Ag₂ZnSiTe₄ [I4̄2m, #121], (001) facet by RPBE (remark: relaxed again to a volume 9% larger than its try's) -> RPBE adsorption energy of H 0.89 eV
BaAuZn₂Ge [I4mm, #107] by r2SCAN -> formation energy -0.51 eV/atom
Ni₅ZrO₄(BO₃)₂ [Pnma, #62] by r2SCAN+U (remark: or more) -> effective electron mass mn* in the direction of largest mass 50 m₀
D022 TiAl₃ by r2SCAN -> volume 15.7 Å^3/atom
Co₁₆FeGe₇O₃₂ [Cm, #8] by HSE06 -> ρ 5.81 g/cm^3, energy above the convex hull of competing phases 13 meV atom⁻¹
UWC₂ [Pnma, #62], (103) facet by r2SCAN -> E_surf 2.61 J m-2
chalcopyrite MgSnAs₂, (110) facet by r2SCAN+rVV10 -> IP 5.43 eV
rock-salt CaO [Fm3̄m, #225], (100) facet by band alignment (HSE06, as a correction to r2SCAN+rVV10) -> height of the HSE06 conduction band edge above the water reduction level at pH 7 4.36 eV, HSE06 driving force for water oxidation at pH 7 -0.27 eV, lesser of the H₂ and O₂ evolution margins in neutral water at the lowest-energy facet with the HSE06 hybrid functional -0.27 eV